DFT results

[DFT-r2SCAN] Fe₁₃Ga₃ (space group Amm2, orthorhombic), pressurized to 2.5 GPa: maximum distance from Fe to its first-shell neighbors = 3.125 Å, volume strain εV = -1.517 %